First-principles data

monoclinic Rb2LaBiSe4 [P2/m], at 1 GPa / HSE06 / computed band gap 2.41 eV
trigonal LuHBrI [P3m1] / HSE06+D3 / computed band gap 4.10 eV
1T-ZrTe2, +2% uniaxial strain along [11-20], other dimensions held / HSE06+D3(BJ) / computed band gap 0.00 eV
orthorhombic InGaO3 [Cmc2_1], +2% biaxial strain in the (010) plane, other dimensions held / LAK / computed band gap 2.37 eV [experiment: unstrained InGaO3 (β-Ga2O3 type, C2/m): band gap 3.3 eV (approximate)]
monoclinic TiSi3O8 [P2/m], +0.5% biaxial strain in the (001) plane / PBE0 / computed band gap 3.57 eV
Hf5Ge3 [P63/mcm], -1.5% biaxial strain in the (0001) plane, other dimensions held / r2SCAN / computed band gap 0.00 eV [experiment: unstrained Hf5Ge3 (P63/mcm): band gap 0 eV (metallic, no gap)]
monoclinic TaSn2S4Se2 [C2/m] / vdW-DF / computed band gap 0.00 eV
tetragonal In4NSb3 [I-42m] / r2SCAN / computed band gap 0.00 eV
monoclinic C2H4N2Se2 [P2_1/c] / HISS+SOC / computed band gap 2.89 eV
PtCu3 [Pmm2] / AM05 / computed band gap 0.00 eV [experiment: PtCu3 (disordered fcc (A1), Fm-3m): band gap 0 eV (metallic, no gap)]
trigonal Ba2Ag6In [P-3m1] / HISS / computed band gap 0.00 eV
monoclinic Cd2TaN3 [C2/m], +1.6% uniaxial strain along [100] / mBJ / computed band gap 2.09 eV